Computed values

r2SCAN+rVV10, from the elastic constants run on CaMgP2Sr (Cmc21) finished: longitudinal sound speed of a polycrystal = 5.78 km/s, shear sound speed of a polycrystal = 3.45 km/s, Debye temperature from the elastic constants = 386 K
r2SCAN+U, from the elastic constants run on α-quartz BeF2 (P3121) finished: longitudinal sound speed of a polycrystal = 4.92 km/s, shear sound speed of a polycrystal = 3.25 km/s, Debye temperature from the elastic constants = 471 K [measured: BeF2 (amorphous): Debye temperature = 390 K (low-temperature limit)]
r2SCAN, from the elastic constants run on GeS4Zn2 (I-42m) finished: longitudinal sound speed of a polycrystal = 4.77 km/s, shear sound speed of a polycrystal = 2.73 km/s, Debye temperature from the elastic constants = 322 K
r2SCAN, from the elastic constants run on KLuZnTe3 (Cmcm) finished: longitudinal sound speed of a polycrystal = 2.49 km/s, shear sound speed of a polycrystal = 1.30 km/s, Debye temperature from the elastic constants = 122 K
r2SCAN+U, from the elastic constants run on BaO8V3 (P21/m) finished: longitudinal sound speed of a polycrystal = 5.21 km/s, shear sound speed of a polycrystal = 2.77 km/s, Debye temperature from the elastic constants = 376 K
r2SCAN, from the elastic constants run on tialite (dialuminium titanium pentaoxide) finished: longitudinal sound speed of a polycrystal = 9.59 km/s, shear sound speed of a polycrystal = 5.31 km/s, Debye temperature from the elastic constants = 811 K
r2SCAN, from the elastic constants run on wolframite-type ScNbO4 (P2/c) finished: longitudinal sound speed of a polycrystal = 7.53 km/s, shear sound speed of a polycrystal = 3.79 km/s, Debye temperature from the elastic constants = 552 K
r2SCAN+U, from the elastic constants run on CoO9S3Sr2 (P-1) finished: longitudinal sound speed of a polycrystal = 4.63 km/s, shear sound speed of a polycrystal = 2.49 km/s, Debye temperature from the elastic constants = 337 K
r2SCAN+rVV10, from the elastic constants run on Mg2Te3Zn (Cc) finished: longitudinal sound speed of a polycrystal = 3.83 km/s, shear sound speed of a polycrystal = 1.92 km/s, Debye temperature from the elastic constants = 200 K
r2SCAN+U, from the elastic constants run on beta′-molybdic anhydride (P21/c) finished: longitudinal sound speed of a polycrystal = 4.50 km/s, shear sound speed of a polycrystal = 3.05 km/s, Debye temperature from the elastic constants = 412 K [measured: MoO3 (Pnma): Debye temperature = 340 K (calorimetric, specific heat)]
r2SCAN, from the elastic constants run on CdSb-type zinc monoarsenide finished: longitudinal sound speed of a polycrystal = 4.69 km/s, shear sound speed of a polycrystal = 2.72 km/s, Debye temperature from the elastic constants = 333 K
r2SCAN+rVV10, from the elastic constants run on Mo3NaSe3 (P63/m) finished: longitudinal sound speed of a polycrystal = 3.56 km/s, shear sound speed of a polycrystal = 1.98 km/s, Debye temperature from the elastic constants = 209 K
r2SCAN+U, from the elastic constants run on Ag3F8 (P21/c) finished: longitudinal sound speed of a polycrystal = 2.91 km/s, shear sound speed of a polycrystal = 1.52 km/s, Debye temperature from the elastic constants = 211 K
r2SCAN, from the elastic constants run on Ba3Sr4O7 (Immm) finished: longitudinal sound speed of a polycrystal = 5.13 km/s, shear sound speed of a polycrystal = 2.90 km/s, Debye temperature from the elastic constants = 360 K
r2SCAN, from the elastic constants run on Ruddlesden–Popper O7Sn2Sr3 (Cmc21) finished: longitudinal sound speed of a polycrystal = 6.12 km/s, shear sound speed of a polycrystal = 3.31 km/s, Debye temperature from the elastic constants = 453 K
r2SCAN, from the elastic constants run on Zr3GeO8 (P-43m) finished: longitudinal sound speed of a polycrystal = 7.81 km/s, shear sound speed of a polycrystal = 4.05 km/s, Debye temperature from the elastic constants = 609 K
r2SCAN+rVV10, from the elastic constants run on AgIn3As2S2 (P-4m2) finished: longitudinal sound speed of a polycrystal = 4.05 km/s, shear sound speed of a polycrystal = 1.92 km/s, Debye temperature from the elastic constants = 214 K
r2SCAN, from the elastic constants run on AsInTeZn (R3m) finished: longitudinal sound speed of a polycrystal = 3.98 km/s, shear sound speed of a polycrystal = 2.17 km/s, Debye temperature from the elastic constants = 234 K
r2SCAN, from the elastic constants run on O4SbY (P-1) finished: longitudinal sound speed of a polycrystal = 6.41 km/s, shear sound speed of a polycrystal = 3.34 km/s, Debye temperature from the elastic constants = 470 K
r2SCAN, from the elastic constants run on InO3Sc (P63cm) finished: longitudinal sound speed of a polycrystal = 6.69 km/s, shear sound speed of a polycrystal = 3.16 km/s, Debye temperature from the elastic constants = 450 K
r2SCAN, from the elastic constants run on Al2GeS (I-42d) finished: longitudinal sound speed of a polycrystal = 6.31 km/s, shear sound speed of a polycrystal = 3.56 km/s, Debye temperature from the elastic constants = 417 K
r2SCAN, from the elastic constants run on Al2Os (I4/mmm) finished: longitudinal sound speed of a polycrystal = 6.51 km/s, shear sound speed of a polycrystal = 4.01 km/s, Debye temperature from the elastic constants = 545 K
r2SCAN, from the elastic constants run on AlNOZn (P3m1) finished: longitudinal sound speed of a polycrystal = 7.98 km/s, shear sound speed of a polycrystal = 4.30 km/s, Debye temperature from the elastic constants = 642 K
r2SCAN+rVV10, from the elastic constants run on ordered BiSbTe1.5Se1.5 (R3m) finished: longitudinal sound speed of a polycrystal = 2.90 km/s, shear sound speed of a polycrystal = 1.69 km/s, Debye temperature from the elastic constants = 171 K
r2SCAN, from the elastic constants run on ordered Mg0.5Zn0.5O (P3m1) finished: longitudinal sound speed of a polycrystal = 6.81 km/s, shear sound speed of a polycrystal = 3.29 km/s, Debye temperature from the elastic constants = 484 K
r2SCAN+rVV10, from the elastic constants run on P2Se6Sr2 (P21/c) finished: longitudinal sound speed of a polycrystal = 3.51 km/s, shear sound speed of a polycrystal = 1.92 km/s, Debye temperature from the elastic constants = 210 K
r2SCAN, from the elastic constants run on ordered Mg0.75Zn0.25O (Pm-3m) finished: longitudinal sound speed of a polycrystal = 8.62 km/s, shear sound speed of a polycrystal = 5.15 km/s, Debye temperature from the elastic constants = 802 K
r2SCAN+rVV10, from the elastic constants run on GaHgSbTe (R3m) finished: longitudinal sound speed of a polycrystal = 3.38 km/s, shear sound speed of a polycrystal = 1.81 km/s, Debye temperature from the elastic constants = 189 K
r2SCAN, from the elastic constants run on CaHgO2 (R-3m) finished: longitudinal sound speed of a polycrystal = 3.89 km/s, shear sound speed of a polycrystal = 1.61 km/s, Debye temperature from the elastic constants = 173 K
r2SCAN+rVV10, from the elastic constants run on BeHg2Te3 (Cmc21) finished: longitudinal sound speed of a polycrystal = 3.18 km/s, shear sound speed of a polycrystal = 1.64 km/s, Debye temperature from the elastic constants = 175 K
r2SCAN, from the elastic constants run on MgS2O7 (magnesium disulfate) (P-1) finished: longitudinal sound speed of a polycrystal = 5.17 km/s, shear sound speed of a polycrystal = 2.94 km/s, Debye temperature from the elastic constants = 403 K
r2SCAN, from the elastic constants run on LaCuOS (lanthanum copper oxysulfide) (P4/nmm) finished: longitudinal sound speed of a polycrystal = 4.90 km/s, shear sound speed of a polycrystal = 2.65 km/s, Debye temperature from the elastic constants = 340 K